First-principles data

RPBE//rev-vdW-DF2 gives the reaction RuO(dmpd)* → Ru(dmpd)* + O* on Ru(10-15) (dmpd: 2,4-dimethylpentadienyl) (remark: the barrier may be too low, as DFT didn't follow the whole path) a reaction barrier measured from the adsorbed reactant of 0.44 eV.
r²SCAN+rVV10//rev-vdW-DF2 predicts that the reaction cyclo[CCCCHCH(O)CH]* → cyclo[CCCCCH(O)CH]* + H* on Mo(110) (remark: the same calculation in rev-vdW-DF2 missed its lab check) has a reaction barrier measured from the adsorbed reactant of 0.79 eV.
rev-vdW-DF2 predicts that the CCHCHCCCO* fragmentation step giving CCHCHCC* + CO* on an Rh(211) slab (remark: this method missed its lab check) has a reaction barrier measured from the adsorbed reactant of 0.27 eV.
r²SCAN+rVV10//rev-vdW-DF2 gives the reaction cyclo[C(CH3)N(CH3)SiHN(CH3)]* → SiHN(C(CH3)(NCH3))(CH3)* on Ir(111) (remark: the same calculation in rev-vdW-DF2 missed its lab check) a reaction barrier measured from the adsorbed reactant of 0.88 eV.
rev-vdW-DF2 gives Al–Cl scission on Al/Ni-terminated NiAl(110) (*Al(N(CH3)2)Cl → *Al(N(CH3)2) + *Cl) (remark: this method missed its lab check) a reaction barrier measured from the adsorbed reactant of 1.00 eV.